First-principles data

At the r2SCAN+D4 level, Mg₂CaS₃ [Immm] shows a volume per atom of 19.2 A^3/atom.